DFT results

* zinc-blende aluminum arsenide, Cu substituting for Al, charge -2, atom: Al with 4 As at 2.41 to 2.48 Å, 4.0 Å from the defect: HSE06 ΔSCF on r²SCAN geometries (remark: such values missed their lab check, which had only other elements; one k-point can split like atoms by about 0.3 eV) core-level Al 2p binding-energy shift (relative to the perfect crystal) -0.74 eV
* amorphous HfO2/amorphous Al2O3 heterostructure, Al atom (bonded to 5 O at 1.71 to 2.10 Å; 3.3 Å from the defect's centre; 0.9 Å into the amorphous Al2O3 from the interface) at an O vacancy with added F (charge +1; 0.1 Å into the amorphous Al2O3 from the interface) in a stack: PBEsol ΔSCF on HSE06 geometries (remark: atoms' shifts narrowly missed their lab check; one small model of the interface; includes a wider rearrangement of the stack; atoms move off their sites; the frozen core made Al's shifts 12% off in test molecules) core-level Al 2p binding-energy shift (relative to the mean line inside the amorphous Al2O3 without the defect) -0.39 eV, initial-state part of the Al 2p shift (relative to the mean line inside the amorphous Al2O3 without the defect) -0.17 eV, final-state (screening) part of the Al 2p shift (relative to the mean line inside the amorphous Al2O3 without the defect) -0.22 eV